Computed values

r²SCAN+rVV10 gives the etch step I(g) → I (on its neighbour Si), with the surface's Si-Si parted (the first reaction of I• near the Si-Si chain bond of (*Si)(*SiH)2SiI) on Si(110) with a full layer of H, one on each top Si atom (1.25 nm² cell) a difference in zero-point energy between the transition state and the adsorbed state (TS minus adsorbed) of 0.02 eV.